Q: What does r2SCAN give for hexagonal TaScN2 (space group P63/mmc)?
A: The degree of elongation of the equilibrium particle shape is 1.2, the Wulff shape flatness is 1, the percentage of total facet area from the dominant form in the equilibrium morphology is 37 %, the area-weighted mean surface energy from the Wulff construction is 2.57 J m-2, the formation energy E_f of 5 nm NPs is -1.650 eV atom⁻¹ and the Wulff crystal sphericity is 0.95.

Q: What does r2SCAN give for the hexagonal Zr5CSb3(11-20) surface (space group P63/mcm)?
A: The vacuum work function is 4.2 eV.

Q: What does r2SCAN give for tetragonal Sn2Ni2NbSc (space group I-42d)?
A: The average volume per atom is 18 Å³ per atom.

Q: What does r2SCAN give for orthorhombic Hf4MgSr23O32 (space group Cmmm)?
A: The average volume per atom is 17 Å³ per atom.

Q: What does PBEsol give for the orthorhombic PtZrSi(112) surface (space group Pnma)?
A: The vacuum work function is 4.4 eV.

Task: estimate the a fit to the RPA's screening (on r2SCAN's bands) result for carlinite (dithallium sulfide).
Answer: inverse screening length 1.16 Å⁻¹

Task: estimate the the study of adsorption in HSE06+D4 (starting from r2SCAN's structures) result for the triclinic Ag7Cu33(001) surface (space group P1).
Answer: ΔE_ads of S (HSE06-D4) -1.82 eV

Task: estimate the r2SCAN result for Na3PdAs3 (space group Pnma).
Answer: magnetic moment per atom 0.0 μB/atom